Calculated properties

With r2SCAN+D3(BJ)-ATM, we obtain for C4H10N2O4 (Pccn) (-1% biaxial strain in the (010) plane) an energy relative to the unstrained cell of 0.170 meV/atom and a mean in-plane stress, positive in tension of -0.319 GPa.
Calculations on HfSn2SiO8 (Pmmn) with SevenNet-0 (machine-learned potential) (remark: doubtful: a label or description may not fit the structure that was computed) yield an energy relative to the Immm order of -9.285 meV/atom.
Calculations on palladium copper boride (Pd$_{6}$Cu$_{2}$B) (Fm$\bar{3}$m) with LDA yield a density of states within about 0.2 eV of the Fermi level of 0.564 states/eV per atom.
With PBEsol+DMFT, we obtain for VZnHgGa intermetallic (Pmmm) a largest lasting moment of a d shell in the paramagnet of 1.262 μB, a largest instantaneous moment of a d shell of 2.355 μB and a mass enhancement of the quasiparticles of 2.267.
Calculations on rubidium lead telluride (Rb$_{2}$Pb$_{3}$Te$_{5}$) (C2/m) with r²SCAN yield a density of 5.755 g/cm³, a mean distance to the nearest neighbour of 3.141 Å, a lattice constant a of 17.18 Å, a lattice constant b of 4.683 Å, a lattice constant c of 12.14 Å and a β of the conventional cell of 122.3 °.
With PET-OMAD-S (machine-learned potential), we obtain for ordered Hg$_{0.5}$Zn$_{0.5}$S$_{0.5}$Se$_{0.5}$ (R3m) a volume of 23.7 Å³ per atom.
Calculations on Ag$_{2}$CdSiS$_{2}$Se$_{2}$ (C2) (+1.6% biaxial strain in the (001) plane, other dimensions held) with r²SCAN yield an onset of strong absorption (10 per μm) of 2.701 eV, a reflectance at 589 nm of 22.67 %, a refractive index at 589 nm of 2.802, an extinction coefficient at 589 nm of 0.193, a refractive index at 193 nm of 2.169 and an extinction coefficient at 193 nm of 1.484.
With r²SCAN, we obtain for ordered Ba$_{0.5}$Sr$_{0.5}$Bi$_{2}$O$_{6}$ (C2/m) (-0.8% biaxial strain in the (001) plane) a volume of 16.7 Å³ per atom.
With LDA, we obtain for La$_{3}$Co$_{7}$Pd$_{2}$ intermetallic (R$\bar{3}$m) (on the lattice of La3Ir7Pd2) a theoretical band gap of 0.00 eV.
With PBEsol0, we obtain for CsH5P2O8 (P-1) a theoretical band gap of 8.30 eV.
With PET-OMat-S (machine-learned potential), we obtain for Zr$_{5}$Rh$_{4}$Co intermetallic (P4/mmm) a bulk modulus of 155 GPa.
Calculations on BeSnGe2As4 (I-42m) with r²SCAN yield a density of 5.098 g/cm³, a mean distance to the nearest neighbour of 2.385 Å, a lattice constant a of 5.979 Å, a lattice constant c of 10.44 Å and a mean distance from the Sn site to its 4 nearest neighbours of 2.700 Å.
With GGA-PBEsol, we obtain for Sc6CrIr5 (Immm) (at 6 GPa) a volume of 15.8 Å³ per atom.
With LDA, we obtain for cubic zinc peroxide a volume of 9.2 Å³ per atom.
With MACE-MPA-0 (machine-learned potential), we obtain for ordered Al$_{2}$Sn$_{0.5}$Ge$_{0.5}$Te (I$\bar{4}$) (+1.2% uniaxial strain along [110]) a volume of 29.1 Å³ per atom.
Calculations on InGa$_{3}$As$_{3}$Bi (R3m) with MACE-MPA-0 (machine-learned potential) yield a bulk modulus of 42 GPa.